Calculations on the reaction SiHCl* → Si* + HCl(g) (elimination from an adsorbed fragment; the group's Cl leaves with one of its own H atoms) bridging the two atoms of one dimer (Ge and Ge) on 2×1-reconstructed Si(001) with a single atomic layer of Ge at the surface, otherwise H-saturated (2.36 nm² cell) with r²SCAN+rVV10 (remark: not checked against measurements) yield an E<sub>a</sub> of 2.63 eV and an activation energy of the reverse reaction starting from the adsorbed products of 0.30 eV.